First-principles data

a-SiO₂ with OH coverage of 4.1 nm⁻², C atom (in C4H10AlO; bonded to 3 H and C; one of 2 alike) of reacted AlMe2(OiPr) (split into C4H10AlO (on O) and CH3 (on Si)), 0.69 nm⁻² coverage by HSE06 ΔSCF on r2SCAN+rVV10 geometries (remark: not checked against measurements; one small patch, and a learned potential made the glass; the surface is metastable, as it has a lower form; other products may be lower) => chemical shift of the C 1s binding energy against C with 3 H and one C as neighbours in the free AlMe2(OiPr) molecule 0.04 eV